| Formula | Symmetry | Method | Bulk modulus [GPa] |
|---|---|---|---|
| rhombohedral ordered Sr0.5Ca0.5SO4 | R-3 | SevenNet-l3i5 (machine-learned potential) | 47 |
| VCrPt6 | P4/mmm | DFT (PBEsol) | 269 |
| orthorhombic HfIrSi | Pnma | hybrid DFT (HSE06) | 230 |
| orthorhombic Ag7Sn | Fmmm | DFT (r2SCAN) | 96 |
| Al2PAs | R-3m | DFT (r2SCAN) | 75 |
| monoclinic FePtSe4 | P2_1/c | PET-OMat-S (machine-learned potential) | 107 |
| LaRhZn | P-62m | SevenNet-0 (machine-learned potential) | 84 |
| tetragonal Ga2In4LaPd | P4/mmm | SevenNet-0 (machine-learned potential) | 62 |
| tetragonal Al6CuPt | P4/mmm | EAM (force field) | 97 |
| FeCo9Ni2 | P3m1 | EAM (force field) | 177 |
| tetragonal Mo3TaTi2 | I4/mmm | DFT (PBEsol) | 203 |
| trigonal ordered Zr0.5Ti0.5C | P-3m1 | DFT (PBEsol) | 247 |
| rhombohedral CrTi3Zr2 | R-3m | PET-OMat-S (machine-learned potential) | 99 |
| cubic ordered RbMg0.5Hg0.5F3 | Fm-3m | PBEsol+D3 | 66 |
| orthorhombic ordered PbS0.25Se0.25Te0.5 | Fmmm | GFN1-xTB (tight binding) | 99 |
| monoclinic AgGe2PdPt4 | Cm | PET-OMAD-S (machine-learned potential) | 175 |
| tetragonal GaSiZr4 | I422 | hybrid DFT (HSE06) | 122 |
| orthorhombic BeCd3SeTe3 | Amm2 | MACE-MPA-0+D3(BJ) (machine-learned potential) | 50 |
| monoclinic ordered PbHgSe0.5Te1.5 | Cm | MACE-MPA-0 (machine-learned potential) | 32 |
| monoclinic As2Ga2ORb2 | C2/m | DFT (PBEsol) | 32 |
| monoclinic AsBrCd3Cl2 | Pm | MACE-MPA-0 (machine-learned potential) | 17 |
| tetragonal AuLiPd6 | P4/mmm | PET-MAD-S 1.6 (machine-learned potential) | 140 |
| monoclinic Co4MnPd | P2/m | SevenNet-0 (machine-learned potential) | 138 |
| Ti8Pb | I4/mmm | PET-MAD-S 1.6 (machine-learned potential) | 97 |